Calculated properties

HSE06 gives NaAuNpTe3 [Cmcm] a calculated smallest direct band-gap energy Eg,dir of 1.15 eV.